Ni2Si (space group #59) / r²SCAN / Ni 3d PDOS per atom integrated over occupied states 8.9 / centre of gravity of the occupied Ni 3d states with respect to the Fermi energy -2.25 eV / Si 3p PDOS per atom integrated over occupied states 3.1 / centre of gravity of the occupied Si 3p states with respect to the Fermi energy -4.98 eV
NaLi2TcO4 (space group #121) / r²SCAN / Tc 4d PDOS per atom integrated over occupied states 4.7 / band center ε_4d − E_VBM of occupied Tc states -5.03 eV / O 2p PDOS per atom integrated over occupied states 5.0 / band center ε_2p − E_VBM of occupied O states -4.47 eV
La4NiGa3 (space group #25) / r²SCAN / La 5d PDOS per atom integrated over occupied states 2.1 / centre of gravity of the occupied La 5d states with respect to the Fermi energy -1.46 eV / La 4f PDOS per atom integrated over occupied states 0.1 / centre of gravity of the occupied La 4f states with respect to the Fermi energy -1.03 eV / Ni 3d PDOS per atom integrated over occupied states 8.8 / centre of gravity of the occupied Ni 3d states with respect to the Fermi energy -1.78 eV
Bi2Sn6Se9 (space group #63) / r2SCAN+rVV10 / Bi 6s PDOS per atom integrated over occupied states 2.0 / band center ε_6s − E_VBM of occupied Bi states -11.06 eV / Bi 6p PDOS per atom integrated over occupied states 2.4 / Sn 5s PDOS per atom integrated over occupied states 1.9 / band center ε_5s − E_VBM of occupied Sn states -6.16 eV / Sn 5p PDOS per atom integrated over occupied states 1.7
Sr2Ag6GaAl (space group #12) / r²SCAN / Al 3p PDOS per atom integrated over occupied states 3.0 / centre of gravity of the occupied Al 3p states with respect to the Fermi energy -2.25 eV
CuZn(SeO3)2 (space group #14) / r2SCAN+U / O 2p PDOS per atom integrated over occupied states 5.0 / band center ε_2p − E_VBM of occupied O states -3.05 eV
BaZnAsO (space group #164) / r²SCAN / Ba 5p PDOS per atom integrated over occupied states 5.8 / centre of gravity of the occupied Ba 5p states with respect to the Fermi energy -12.71 eV / Zn 3d PDOS per atom integrated over occupied states 10 / centre of gravity of the occupied Zn 3d states with respect to the Fermi energy -7.27 eV / As 4s PDOS per atom integrated over occupied states 1.8 / centre of gravity of the occupied As 4s states with respect to the Fermi energy -11.14 eV
Ca2Au4ZnAl3 (space group P-4m2) / r²SCAN / Au 5d PDOS per atom integrated over occupied states 9.7 / centre of gravity of the occupied Au 5d states with respect to the Fermi energy -5.39 eV / Zn 3d PDOS per atom integrated over occupied states 10 / centre of gravity of the occupied Zn 3d states with respect to the Fermi energy -7.56 eV / Al 3p PDOS per atom integrated over occupied states 2.7 / centre of gravity of the occupied Al 3p states with respect to the Fermi energy -3.11 eV